* InAlSb2 [R3m], at 1 GPa: HSE06@PBE calculated Eg 0.93 eV
* defect chalcopyrite Ga₂Se₄Zn: HSE06@PBE calculated Eg 2.40 eV; vs experimental value: band gap 2.2 eV (defect chalcopyrite, 298 K, approximate)